First-principles data

rhombohedral Ga2S5V2 in R3m, double counting: following, kelvin: 600 by r2SCAN+DMFT at 600 K, paramagnetic -> largest long-lived local moment along one axis in paramagnetic DMFT 2.84 μ_B
orthorhombic CuSiO3 (copper metasilicate) in Cmcm, double counting: following, bands: pbesol, kelvin: 600 by PBEsol+DMFT at 600 K, paramagnetic -> largest long-lived local moment along one axis in paramagnetic DMFT 0.86 μ_B, highest DMFT-calculated instantaneous local moment along the quantization axis 0.94 μ_B
orthorhombic lanthanum titanium trioxide by r2SCAN+DMFT at 600 K, paramagnetic -> largest long-lived local moment along one axis in paramagnetic DMFT 0.89 μ_B
rhombohedral CrO3V in R-3, double counting: following, bands: r2scan, kelvin: 600 by r2SCAN+DMFT at 600 K, paramagnetic -> largest long-lived local moment along one axis in paramagnetic DMFT 2.87 μ_B, highest DMFT-calculated instantaneous local moment along the quantization axis 3.01 μ_B